r2SCAN predicts that off-center Ca on Si's site in CaSi2 in R-3m (the 6c Si site whose nearest neighbor is Si at 2.38 Å) (remark: a host atom left its site as it relaxed) has a relaxation volume in a 192-site supercell of 18.1 Å^3, a nearest defect atom–Si distance of 2.66 Å, a Ca defect-atom offset from the site center, Δr of 0.87 Å and a Bader charge on the Ca point-defect atom of 1.14 e.